DFT results

When wurtzite AlN with Ca on 25% of the cation sites and Ti on 25% of the cation sites (stress-free, one quasi-random Al24Ca12Ti12N48 cell) is calculated with r²SCAN+rVV10, the N effective coordination number is 3.2 and the average bond length of N is 1.927 Å.
We ran r²SCAN+rVV10 on wurtzite GaN with Ca on 8.33% of the cation sites and Hf on 8.33% of the cation sites ((0001) film at +2% biaxial strain, one quasi-random Ga40Ca4Hf4N48 cell) and found that its N effective coordination number is 3.8 and its average bond length of N is 1.986 Å.
When wurtzite Al$_{0.75}$Sc$_{0.25}$N doped with 8.33% Y on the cation sites ((0001) film, in-plane biaxial strain +2%, a single quasi-random Al$_{32}$Sc$_{12}$Y$_4$N$_{48}$ configuration) is calculated with r²SCAN+rVV10, the N effective coordination number is 3.7 and the average bond length of N is 1.967 Å.
When wurtzite Al$_{0.75}$Sc$_{0.25}$N doped with 8.33% Ga on the cation sites ((0001) film, in-plane biaxial strain -2%, a single quasi-random Al$_{32}$Sc$_{12}$Ga$_4$N$_{48}$ configuration) is calculated with r²SCAN+rVV10, the N effective coordination number is 3.8 and the average bond length of N is 1.918 Å.
We ran r²SCAN+rVV10 on layered hexagonal (held flat) Al0.67Sc0.33N with Lu on 16.7% of the cation sites (stress-free, one quasi-random Al24Sc16Lu8N48 cell) and found that its N effective coordination number is 4.4 and its average bond length of N is 2.060 Å.
We ran r²SCAN+rVV10 on zinc blende GaN with Ca on 16.7% of the cation sites and Ge on 16.7% of the cation sites (stress-free, one quasi-random Ga32Ca8Ge8N48 cell) and found that its N effective coordination number is 3.6 and its average bond length of N is 1.951 Å.
When wurtzite-type GaN with magnesium substituted on 8.33% and silicon on 8.33% of the cation sites (zero pressure, one Ga$_{40}$Mg$_4$Si$_4$N$_{48}$ SQS) is calculated with r²SCAN+rVV10, the N effective coordination number is 3.8 and the average bond length of N is 1.924 Å.
We ran r²SCAN+rVV10 on NaCl-type Al$_{0.75}$Sc$_{0.25}$N with magnesium substituting for 18.8% of the cations and charge-balancing vacancies at 6.25% of the nitrogen positions (zero pressure, one Al$_{27}$Sc$_{12}$Mg$_9$N$_{45}$ SQS) and found that its N effective coordination number is 5.5 and its average bond length of N is 2.081 Å.
We ran r²SCAN+rVV10 on layered hexagonal (held flat) GaN with Mg on 25% of the cation sites and Nb on 12.5% of the cation sites (stress-free, one quasi-random Ga30Mg12Nb6N48 cell) and found that its N effective coordination number is 4.1 and its average bond length of N is 2.013 Å.
When wurtzite-type AlN with boron substituted on 16.7% and yttrium on 16.7% of the cation sites (zero pressure, one Al$_{32}$B$_8$Y$_8$N$_{48}$ SQS) is calculated with r²SCAN+rVV10, the N effective coordination number is 2.6 and the average bond length of N is 1.751 Å.
When zinc and tantalum co-doped AlN, hexagonal BN-like polymorph with planarity enforced, 4.17% and 2.08% of cation sites respectively (zero pressure, one Al$_{45}$Zn$_2$TaN$_{48}$ SQS) is calculated with r²SCAN+rVV10, the N effective coordination number is 4.6 and the average bond length of N is 1.950 Å.
We ran r²SCAN+rVV10 on wurtzite-type AlN with magnesium substituted on 8.33% and tantalum on 4.17% of the cation sites (zero pressure, one Al$_{42}$Mg$_4$Ta$_2$N$_{48}$ SQS) and found that its N effective coordination number is 3.9 and its average bond length of N is 1.903 Å.
We ran r²SCAN+rVV10 on wurtzite Al$_{0.75}$Sc$_{0.25}$N doped with 4.17% La on the cation sites (zero pressure, one Al$_{34}$Sc$_{12}$La$_2$N$_{48}$ SQS) and found that its N effective coordination number is 3.7 and its average bond length of N is 1.939 Å.
When antiferroelectric orthorhombic (Pbca) Hf$_{0.5}$Zr$_{0.5}$O$_2$ doped with nitrogen at 3.12% of the anion sites and compensated by vacancies at 1.56% of the oxygen sites (zero pressure, one Hf$_{16}$Zr$_{16}$O$_{61}$N$_2$ SQS) is calculated with r²SCAN+rVV10, the N effective coordination number is 3.8 and the average bond length of N is 2.123 Å.
We ran r²SCAN+rVV10 on wurtzite-type AlN with calcium substituted on 8.33% and hafnium on 8.33% of the cation sites ((0001) film, in-plane biaxial strain 0%, a single quasi-random Al$_{40}$Ca$_4$Hf$_4$N$_{48}$ configuration) and found that its N effective coordination number is 3.7 and its average bond length of N is 1.917 Å.
When (Mg, Si)-codoped AlN in the rocksalt structure (16.7% and 16.7% of cation sites, respectively) (zero pressure, one Al$_{32}$Mg$_8$Si$_8$N$_{48}$ SQS) is calculated with r²SCAN+rVV10, the N effective coordination number is 5.8 and the average bond length of N is 2.012 Å.